Computed values

When orthorhombic Nb2O(PO4)2 (Cmce) is calculated with r²SCAN shifted to the HSE06 gap, the direct absorption coefficient at 589 nm is 34 per μm.